First-principles data

According to transition-state theory on optB88-vdW//r2SCAN+rVV10, the reaction HfCl4 → HfCl3* + Cl* at a full inhibitor layer of aniline (bound by aniline → C6H6N* + ½ H2; 2.4 per nm²) on bare Ta(110) (1.23 nm² cell, gas at 10 Pa) (remark: not checked against measurements; an unconfirmed saddle; the product can fall back, so it assumes a further step that takes 1 s; with estimated vibrations) has a log10(net TOF / s⁻¹) at 150 °C, without competing reactions of -6.2, a log10(net TOF / s⁻¹) at 250 °C, without competing reactions of -7.5 and a log10(net TOF / s⁻¹) at 350 °C, without competing reactions of -8.4.